Task: estimate the hybrid DFT (HSE06) result for the C_O-Cu_i associate in alpha-alumina (minimum-energy configuration at every charge state) (remark: the supercell may bias an open shell's anisotropy; not checked against measurements).
Answer: rate of change of formation energy with (001) in-plane biaxial tensile strain at charge 0 -269 meV/%, rate of change of the formation energy with uniaxial-stress tensile strain along [100], q = 0, lowest value over orientations -113 meV/% and maximum ∂E_form/∂ε over orientations, uniaxial tension along [100] with lateral relaxation, charge state 0 -70 meV/%

Task: estimate the DFT (r2SCAN) result for Lu on Hf's site next to W on Hf's site in monoclinic HfO2 (P21/c) (in its lowest form at each charge) (remark: the supercell may bias an open shell's anisotropy; not checked against measurements).
Answer: rate of change of formation energy with (001) in-plane biaxial tensile strain at charge 0 0 meV/% and formation energy change per unit tensile strain under [100] uniaxial stress, defect charge 0 -3 meV/%

Task: estimate the DFT (r2SCAN) result for the S_O-Sn_Si associate in α-quartz silica (minimum-energy configuration at every charge state) (remark: the supercell may bias an open shell's anisotropy; not checked against measurements).
Answer: sensitivity of the defect formation energy to biaxial tensile strain in the (001) plane, charge state +1, electron chemical potential at the VBM -98 meV/%, strain sensitivity of the defect formation energy under [100] uniaxial tensile stress, signed minimum over orientations (q = +1, Fermi level at VBM) -86 meV/% and maximum strain derivative of the defect formation energy over orientations, uniaxial tension along [100], charge state +1, Fermi level at the VBM 22 meV/%

Task: estimate the DFT (r2SCAN) result for the Hf_Al-V_O associate in rhombohedral perovskite lanthanum aluminate (minimum-energy configuration at every charge state) (remark: rough, as the host's stress is far from linear; the supercell may bias an open shell's anisotropy; not checked against measurements).
Answer: rate of change of formation energy with (001) in-plane biaxial tensile strain at charge 0 -252 meV/%, rate of change of the formation energy with uniaxial-stress tensile strain along [100], q = 0, lowest value over orientations -79 meV/% and maximum ∂E_form/∂ε over orientations, uniaxial tension along [100] with lateral relaxation, charge state 0 -16 meV/%

Task: estimate the hybrid DFT (HSE06) result for the Ga_In-Mo_In associate in bixbyite indium oxide (minimum-energy configuration at every charge state) (remark: the supercell may bias an open shell's anisotropy; not checked against measurements).
Answer: min. slope of formation energy vs. (001) biaxial tensile strain across orientational variants of the defect, q = +2, EF = VBM 95 meV/%, maximum dE_f/dε over defect orientations for biaxial tensile strain in the (001) plane, q = +2, EF at the VBM 137 meV/%, strain sensitivity of the defect formation energy under [110] uniaxial tensile stress, signed minimum over orientations (q = +2, Fermi level at VBM) 16 meV/% and maximum strain derivative of the defect formation energy over orientations, uniaxial tension along [110], charge state +2, Fermi level at the VBM 58 meV/%